Computed values

r2SCAN predicts that trigonal Sc$_3$ZrCu$_8$ (P3m1) has an avg. Bader charge (Sc) of 1.49 e, an avg. Bader charge (Zr) of 1.33 e and an avg. Bader charge (Cu) of -0.72 e. r2SCAN+rVV10 gives hexagonal Ba$_7$Br$_2$Cl$_{12}$ (P$\bar{6}$) an avg. Bader charge (Ba) of 1.61 e, an avg. Bader charge (Br) of -0.82 e and an avg. Bader charge (Cl) of -0.80 e. r2SCAN+rVV10 gives C16H12Cl2F2N2 (P21/c) an avg. Bader charge (C) of 0.22 e, an avg. Bader charge (H) of 0.06 e, an avg. Bader charge (N) of -1.24 e, an avg. Bader charge (Cl) of -0.22 e and an avg. Bader charge (F) of -0.69 e. r2SCAN predicts that tetragonal FeAu$_8$ (I4/mmm) has an avg. Bader charge (Fe) of 0.88 e and an avg. Bader charge (Au) of -0.11 e. r2SCAN+U predicts that Sr2FeSbO6 (P-1) has an avg. Bader charge (Sr) of 1.63 e, an avg. Bader charge (Fe) of 1.97 e, an avg. Bader charge (Sb) of 3.05 e and an avg. Bader charge (O) of -1.38 e. r2SCAN gives Hf5ZnIn3 (P63/mcm) an avg. Bader charge (Hf) of 1.06 e, an avg. Bader charge (Zn) of -1.10 e and an avg. Bader charge (In) of -1.40 e. r2SCAN+rVV10 gives TlIrBr6 (C2/m) an avg. Bader charge (Tl) of 1.04 e, an avg. Bader charge (Ir) of 0.73 e and an avg. Bader charge (Br) of -0.29 e. r2SCAN gives hexagonal Ba$_3$YIr$_2$O$_9$ an avg. Bader charge (Ba) of 1.61 e, an avg. Bader charge (Y) of 2.19 e, an avg. Bader charge (Ir) of 1.82 e and an avg. Bader charge (O) of -1.18 e. r2SCAN+rVV10 predicts that monoclinic LaAc$_5$P$_6$ (C2/m) has an avg. Bader charge (La) of 1.75 e, an avg. Bader charge (Ac) of 1.87 e and an avg. Bader charge (P) of -1.85 e. r2SCAN+rVV10 gives monoclinic LiTl$_3$Zr$_2$Se$_6$ (C2/m) an avg. Bader charge (Li) of 0.90 e, an avg. Bader charge (Tl) of 0.57 e, an avg. Bader charge (Zr) of 2.04 e and an avg. Bader charge (Se) of -1.12 e. r2SCAN+U gives monoclinic Li$_4$CoTiO$_6$ (C2) an avg. Bader charge (Li) of 0.90 e, an avg. Bader charge (Co) of 1.66 e, an avg. Bader charge (Ti) of 2.36 e and an avg. Bader charge (O) of -1.27 e. r2SCAN+rVV10 predicts that triclinic C$_{13}$H$_8$ClF$_2$NO (P$\bar{1}$) has an avg. Bader charge (C) of 0.23 e, an avg. Bader charge (H) of 0.15 e, an avg. Bader charge (O) of -1.25 e, an avg. Bader charge (N) of -1.34 e, an avg. Bader charge (Cl) of -0.23 e and an avg. Bader charge (F) of -0.69 e. r2SCAN gives CaZn5 (Pnma) an avg. Bader charge (Ca) of 1.39 e and an avg. Bader charge (Zn) of -0.28 e. r2SCAN+U gives monoclinic LiCeSn$_2$Br$_8$ (P2/m) an avg. Bader charge (Li) of 0.92 e, an avg. Bader charge (Ce) of 2.00 e, an avg. Bader charge (Sn) of 1.22 e and an avg. Bader charge (Br) of -0.67 e. r2SCAN gives Sc2Au6In (C2/m) an avg. Bader charge (Sc) of 1.70 e, an avg. Bader charge (Au) of -0.70 e and an avg. Bader charge (In) of 0.78 e. r2SCAN+rVV10 predicts that monoclinic SrGeTe$_3$ (P2$_1$/c) has an avg. Bader charge (Sr) of 1.48 e, an avg. Bader charge (Ge) of 0.43 e and an avg. Bader charge (Te) of -0.64 e.